First-principles data

r2SCAN+rVV10//rev-vdW-DF2 run on Ni2Si in Pnma, (110) surface, outer planes as cut: Ni/Si/Si/Ni at depths of 0.0/0.1/0.4/0.5 Å, axes: 5.0 × 3.7 × 7.0 Å (remark: not checked against measurements) finished: specific surface energy (at mid-range chemical potentials) = 2.56 J/m²
transition-state theory on HSE06-D3(BJ)//r2SCAN+rVV10 run on 2×1 reconstruction of the clean Si(001) surface, reaction SbH3(g) → SbH2* + H* (dissociative adsorption) at the two atoms of one dimer (bare Ge and bare Ge), 2.36 nm² cell (remark: r2SCAN+rVV10 missed its lab check on barriers; a barrierless path may exist) finished: base-10 logarithm of the per-site rate (s⁻¹, per free site) of barrier crossing from the gas at 1 Torr and 600 °C = 4.4, base-10 logarithm of the per-site rate (s⁻¹, per free site) of barrier crossing from the gas at 1 Torr and 800 °C = 4.1, base-10 logarithm of the per-site rate (s⁻¹, per free site) of barrier crossing from the gas at 1 Torr and 1000 °C = 3.9, log10 k (s⁻¹) for barrier crossing from the adsorbed state, 400 °C = 7.3, log10 k (s⁻¹) for barrier crossing from the adsorbed state, 600 °C = 8.5, log10 k (s⁻¹) for barrier crossing from the adsorbed state, 800 °C = 9.2
rev-vdW-DF2 run on Al(CH3)2F* → Al(CH3)F* + CH3* on Mo(111) (remark: this method puts whole depositions too far uphill) finished: reaction energy E_rxn, non-interacting separate adsorbates = 0.13 eV
TASK on r2SCAN geometries run on Si (Fd-3m) with Bi on 0.463% of the Si sites (2.3×10²⁰ cm⁻³), periodic array of neutral dopants, at the undoped r2SCAN lattice, no spin-orbit coupling (remark: not checked against measurements) finished: Fermi level relative to the conduction band minimum of the undoped host at the same electron concentration with a jellium background = 0.123 eV
detailed balance with unit sticking on r2SCAN+rVV10//rev-vdW-DF2 run on HfBr3 adsorbed on Si-terminated HfSi(210) (axes b < c < a) (remark: the same calculation in rev-vdW-DF2 missed its lab check on binding energies) finished: log10(k_des/s⁻¹) at 200 °C = -25.3, log10(k_des/s⁻¹) at 300 °C = -17.8, log10(k_des/s⁻¹) at 400 °C = -12.6
ωB97X-D3(BJ) run on vapor-phase H2O addition to RuOF4 producing Ru(OH)2F4 (remark: spin-contaminated) finished: ΔS‡(298 K, 1 bar) from separated reactants on the triplet surface = -130.0 J/(mol K), zero-point energy contribution to the activation enthalpy relative to the separated reactants on the triplet pathway = -5.5 kJ mol⁻¹
rev-vdW-DF2 run on cleavage of hydrogen from surface-bound CH3CH2CH3, with CH3CH2CH2 and H both staying adsorbed, on tetragonal MoSi2(112) terminated by silicon finished: length of the breaking C-H bond in the transition state = 1.46 angstrom, magnitude of the TS imaginary frequency with the slab atoms held fixed = 1361 1/cm, net charge on the adsorbate at the saddle point (Bader partitioning) = -0.39 e, ΔZPE‡ (forward) = -0.15 eV
ωB97X-D3(BJ) run on gaseous ZnEt(OMe)⁻, doublet, anion of: ethyl(methoxo)zinc (remark: the ion is at best metastable) finished: Hirshfeld charge q(Zn) = 0.00 e, Hirshfeld charge on the ethyl group = -0.43 e, methoxy group Hirshfeld charge q(OMe) = -0.57 e, Hirshfeld spin on Zn = 0.73, spin population (Hirshfeld) of the ethyl fragment = 0.15, Hirshfeld spin density on the methoxy group = 0.12
B2GP-PLYP-D3(BJ)//ωB97X-D3(BJ) run on the gas-phase dissociative ionization e⁻ + TaF4(OiPr) → TaF3(OiPr)⁺ + F + 2 e⁻ (remark: not checked against measurements) finished: reaction threshold energy from thermochemistry at 0 K = 12.42 eV
PBE0-D3(BJ)//ωB97X-D3(BJ) run on gaseous SeOF3, name: trifluorooxoselenium (remark: this method's mean absolute error is over its lab check's limit) finished: adiabatic EA = 4.95 eV
ωB97M-V/C-PCM//B3LYP-D4 run on GeH(SiH3)(OH)-H + HF2⁻ (aqueous Ge-H cleavage, SiGe cluster model), 3 further explicit waters, etchant at 1 mol/L, associative path (remark: this method missed its lab check) finished: Gibbs free energy of the reactant complex relative to the separated reactants at 25 °C = 23.4 kJ mol⁻¹, G(TS1) − ΣG(isolated reactants) at 25 °C (Ge–F bond formation and 2 H transfers) = 46.9 kJ mol⁻¹, Gibbs free energy change for forming the intermediate adduct from the separated reactants at 25 °C = 34.0 kJ mol⁻¹, Gibbs free energy of TS2 (Ge–H bond cleavage with H transfer) relative to the separated reactants at 25 °C = 118.5 kJ mol⁻¹, G(product complex) − G(separated reactants) at 25 °C = -12.0 kJ mol⁻¹
BEEF-vdW on rev-vdW-DF2 geometries run on OH-terminated α-Al2O3(0001) with a bridging OH density of 15.3 nm⁻², ordered monolayer of the aminosilane C14H16F17NSi (O-H* + R-SiMe2(NMe2) → O-SiMe2R* + HNMe2, R = 1H,1H,2H,2H-perfluorodecyl) (remark: this kind of calculation missed its lab check) finished: packing density with the lowest energy per molecule among 2.04, 2.56 and 3.41 = 2.04 molecules/nm²
detailed balance with unit sticking on r2SCAN+rVV10//rev-vdW-DF2 run on EtCpH adsorbed on Rh(211), EtCpH: 1-ethylcyclopentadiene (remark: the same calculation in rev-vdW-DF2 missed its lab check on binding energies; the slab's lower magnetic state isn't used) finished: log10(k_des/s⁻¹) at 200 °C = -16.8, log10(k_des/s⁻¹) at 300 °C = -10.6, log10(k_des/s⁻¹) at 400 °C = -6.3
unimolecular rate theory on CCSD(T)//PBE0-D3(BJ) run on gaseous CHCCHCHCCH, 10 Pa in 100 Pa of N2 (remark: the same calculation in ωB97M-V missed its lab check on main-group rates; faster routes may be missing) finished: common logarithm of the upper bound to the total one-step unimolecular thermal decomposition rate in s⁻¹ at 100 °C = -42.9, common logarithm of the upper bound to the total one-step unimolecular thermal decomposition rate in s⁻¹ at 200 °C = -30.1, common logarithm of the upper bound to the total one-step unimolecular thermal decomposition rate in s⁻¹ at 300 °C = -21.7, common logarithm of the upper bound to the total one-step unimolecular thermal decomposition rate in s⁻¹ at 400 °C = -15.8
RPBE on rescaled r2SCAN geometries run on added oxygen atom in amorphous TaC, mean over cells, most stable site half filled in equilibrium with ideal triplet O2 gas (remark: not checked against measurements; the glass itself settled at a site, which makes this unsure; a most stable site has a host atom moved to another place, and a lower one may have been missed; a learned potential made the glass) finished: log₁₀ P (gas pressure P in bar) at 25 °C = -97.4, log₁₀ P (gas pressure P in bar) at 100 °C = -75.9, log₁₀ P (gas pressure P in bar) at 400 °C = -37.9
r2SCAN+rVV10 run on P21/c Hf0.5Zr0.5O2 with 6.25% of the cations replaced by Yb, charge-balanced by O vacancies at 1.56% site concentration, stress-free, one quasi-random Hf15Zr15Yb2O63 cell finished: calculated density = 8.020 g cm⁻³, effective polar phonon wavenumber = 344 1/cm
DFT (LDA) run on monoclinic (P21/c) HfO2 with Se on 6.25% of the anion sites, stress-free, Hf32O60Se4 cell (remark: not checked against measurements) finished: smallest pseudocubic lattice constant = 5.188 angstrom, second-longest pseudocubic lattice parameter = 5.198 angstrom, long-axis lattice parameter of the pseudocubic cell = 5.228 angstrom
r2SCAN + T-matrix and Boltzmann transport run on wurtzite AlN, Fe interstitial (Fe_i), charge +2, no free-carrier scattering, 1e20 defects/cm³ (remark: this method missed its lab check on dopants that give free carriers; the defect's scattering is probably a little low) finished: defect contribution to the mean phonon scattering rate at 2 THz = 0.71 ns⁻¹, defect contribution to the mean phonon scattering rate at 3 THz = 3.9 ns⁻¹, defect contribution to the mean phonon scattering rate at 4 THz = 13 ns⁻¹, defect contribution to the mean phonon scattering rate at 6 THz = 63 ns⁻¹, defect contribution to the mean phonon scattering rate at 8 THz = 120 ns⁻¹, defect contribution to the mean phonon scattering rate at 12 THz = 150 ns⁻¹
optB88-vdW//r2SCAN+rVV10 run on clean Cu(111), reaction HfCp(NMe2)3 → C11H22HfN3* + H* (by C-H scission; HfCp(NMe2)3 = (cyclopentadienyl)tris(dimethylamido)hafnium) at a full inhibitor layer of CF3COOH (bound by CF3COOH → C2O2F3* + ½ H2; 6.1 per nm²), less one molecule per cell,, 1.48 nm² cell (remark: not checked against measurements; an unconfirmed saddle; the inhibitors move aside, over an unknown barrier) finished: energy of the transition state with respect to the separated reactants = -0.34 eV, change in transition-state energy due to the inhibitor (inhibited − uninhibited, most favorable site on each) = 0.19 eV
optB86b-vdW on r2SCAN geometries run on HfN in Fm-3m, Ag migration by the vacancy mechanism, on Hf's site, paired with a vacancy of Hf (remark: not checked against measurements; activation energies built on it missed their lab check) finished: migration barrier in all three dimensions = 3.62 eV, highest saddle-point energy for solute jumps, relative to the most stable solute–vacancy pair = 0.51 eV
r2SCAN+rVV10 run on amorphous Si3N4 with 4.3 NH2 and 4.3 NH per nm², etch step (*N)3SiF + HF(g) → (*N)2SiF2 + *NH (HF breaking the Si-N back bond, with a neighbouring group of the surface as the proton's relay), at the Si that starts bonded to F at 1.61, N at 1.74, N at 1.74 and N at 1.75 Å, whose 1.74 Å bond breaks, 1.16 nm² cell (remark: its edge-sharing tetrahedra may be unusually reactive; one patch of a glass that a learned potential made; one site of one small amorphous model; the surface is metastable, as it has a lower form) finished: length of the newly formed Si–F bond in the product = 1.59 angstrom, length of the new N-H bond in the product (shorter of two) = 1.02 Å, length of the new N-H bond in the product (longer of two) = 1.02 Å
DFT (PBEsol) run on P21/c ZrO2 with 9.38% of the cations replaced by Pb, charge-balanced by O vacancies at 4.69% site concentration, stress-free, one quasi-random Zr29Pb3O61 cell (remark: not checked against measurements) finished: smallest pseudocubic lattice constant = 5.091 angstrom, second-longest pseudocubic lattice parameter = 5.262 angstrom, long-axis lattice parameter of the pseudocubic cell = 5.305 angstrom
r2SCAN+rVV10 run on Ge-doped polar orthorhombic Hf0.5Zr0.5O2 (Pca2₁) with Ge on 6.25% of cation sites, (001) film at -3% biaxial strain, one quasi-random Hf15Zr15Ge2O64 cell, uniform polarization reversal through the tetragonal structure finished: transition-state volume per cation = 32.01 Å³, computed bandgap (at the transition state) = 4.45 eV
optB88-vdW run on Pd in #225 finished: ΔV/V relative to rev-vdW-DF2, relaxed cells = 2.1 %
HSE06 ΔSCF on r2SCAN+rVV10 geometries run on amorphous InGaZnO4 with a surface OH density of 6.9 nm⁻², Cl atom (bonded to In of the surface; accepting an H bond from O) of reacted HCl (split into Cl (on In) and H (on O)), coverage 0.86 per nm² (remark: not checked against measurements; one small patch, and a learned potential made the glass; the surface is metastable, as it has a lower form; other products may be lower) finished: Cl 2p3/2 XPS chemical shift referenced to the Cl atom bonded to H in the free HCl molecule = -3.89 eV
rev-vdW-DF2//r2SCAN+rVV10 run on F-covered W(110) at a coverage of 14.2 F atoms/nm², starting from the clean surface, removal of one surface atom as W(g), 0.85 nm² cell (remark: not checked against measurements; an upper bound) finished: ΔE_rem (minimum over sites found, any ligands supplied by the surface) = 8.51 eV
scalar-relativistic ωB97M-V run on isolated system of one neutral oxygen atom and one neutral lanthanum atom, lowest electronic state found, relative to the separate atoms (remark: not checked against measurements) finished: interatomic potential energy U(r) at r = 1.2 Å = 13.22 eV, interatomic potential energy U(r) at r = 1.3 Å = 3.482 eV, interatomic potential energy U(r) at r = 1.4 Å = -2.186 eV, interatomic potential energy U(r) at r = 1.5 Å = -5.443 eV
transition-state theory on r2SCAN+rVV10 run on methylated a-SiO2 representing SiOCH, with surface densities of 2.8 nm⁻² for Si-CH3 and 1.4 nm⁻² for OH, reaction Co(CO)3(NO) → Co(CO)2(NO)* + CO, 1.45 nm² cell, gas at 10 Pa (remark: not checked against measurements; one patch of a glass that a learned potential made; the slab may have a lower form) finished: Arrhenius activation energy for desorption of the gaseous product at 250 °C = 0.29 eV, log10 of the pre-exponential factor for product desorption in s⁻¹ at 250 °C = 14.7, common logarithm of k_des in s⁻¹ for the volatile product at 250 °C = 11.9
HSE06 on r2SCAN geometries run on amorphous oxide with a metal composition of In:Ga:Zn = 3:1:2, O atom (bonded to 1 In, 1 Ga and 2 Zn; 3.94 Å from the defect) at an O vacancy holding one H (charge -1; as H on metal; the missing O was bonded to 2 In, 1 Ga and 1 Zn; nearest metals Ga at 1.9 Å, Zn at 1.9 Å, In at 2.1 Å, In at 2.3 Å and In at 3.7 Å) (remark: such values missed their lab check; a learned potential made the glass; metals trap two of the electrons, and in HSE06 such forms are almost never as stable as charge +1) finished: oxygen-17 quadrupolar coupling C_Q = -2.98 MHz
DFT (PBEsol) run on Zn-Si co-doped wurtzite AlN with 16.7% Zn and 16.7% Si on the cation sites, (0001) film at 0% biaxial strain, one quasi-random Al32Zn8Si8N48 cell (remark: not checked against measurements) finished: open-circuit LA velocity along c, vL^D = 10.03 km s⁻¹
r2SCAN+rVV10 run on Ge(110), with one H on each top Ge atom, etch step (*Ge)(*GeH)2GeCl + HCl(g) → (*Ge)(*GeH)GeCl2 + *GeH2 (HCl breaking the Ge-Ge chain bond), 1.36 nm² cell finished: length of the newly formed Ge–Cl bond in the product = 2.21 angstrom, length of the newly formed Ge–H bond in the product = 1.55 angstrom
LAK on r2SCAN geometries run on amorphous oxide with a metal composition of In:Ga:Zn = 3:1:1, O atom (bonded to 2 In, 1 Ga and 1 Zn; 4.00 Å from the defect) at interstitial H (charge +1; as a hydroxyl; nearest metals In at 2.5 Å, Zn at 2.6 Å, In at 2.8 Å, In at 2.8 Å and Zn at 2.8 Å) (remark: such values missed their lab check; a learned potential made the glass; includes a lasting rearrangement of the glass) finished: oxygen-17 quadrupolar coupling C_Q = 2.25 MHz